Zr₃S₅Te (P31m) by rVV10 → elastic constant C13 9.34 GPa, elastic constant C33 34.52 GPa, elastic constant C44 8.36 GPa, Poisson's ratio (Hill average) 0.237
Fe4Co3 (I4/mmm) by GGA-PBEsol → elastic constant C13 175.0 GPa, elastic constant C33 297.4 GPa, elastic constant C44 141.9 GPa, largest spin moment on one atom 2.733 μB, Poisson's ratio (Hill average) 0.300, longitudinal speed of sound in a polycrystal 6.380 km/s
Sr₂AsCl (R-3m) by LDA → elastic constant C13 25.83 GPa, elastic constant C33 44.00 GPa, elastic constant C44 26.35 GPa, Poisson's ratio (Hill average) 0.248, longitudinal speed of sound in a polycrystal 4.025 km/s, transverse speed of sound in a polycrystal 2.329 km/s
MnFe₂MgN (manganese iron magnesium nitride) (P4/mmm) by GGA-PBEsol → elastic constant C13 117.5 GPa, elastic constant C33 418.6 GPa, elastic constant C44 108.2 GPa, largest spin moment on one atom 1.324 μB, Poisson's ratio (Hill average) 0.264, longitudinal speed of sound in a polycrystal 7.312 km/s
Fe₄Pd₄Ni₅ intermetallic (I4/m) by GGA-PBEsol → elastic constant C13 179.0 GPa, elastic constant C33 246.6 GPa, elastic constant C44 117.9 GPa, largest spin moment on one atom 2.957 μB, Poisson's ratio (Hill average) 0.336, longitudinal speed of sound in a polycrystal 5.536 km/s
VIr₂Zn intermetallic (P4/mmm) by GGA-PBEsol → elastic constant C13 214.6 GPa, elastic constant C33 290.9 GPa, elastic constant C44 138.4 GPa, Poisson's ratio (Hill average) 0.318, longitudinal speed of sound in a polycrystal 5.039 km/s, transverse speed of sound in a polycrystal 2.602 km/s
Ba2CaRuFe2O9 (P-3m1) by GGA-PBEsol → elastic constant C13 97.64 GPa, elastic constant C33 293.3 GPa, elastic constant C44 65.61 GPa, highest zone-centre vibration of the computed cell 603.0 cm⁻¹, largest spin moment on one atom 2.888 μB, Poisson's ratio (Hill average) 0.289
FrSnAs (P63mc) by GGA-PBEsol → elastic constant C13 15.42 GPa, elastic constant C33 45.64 GPa, elastic constant C44 17.32 GPa, Poisson's ratio (Hill average) 0.252, longitudinal speed of sound in a polycrystal 2.721 km/s, transverse speed of sound in a polycrystal 1.567 km/s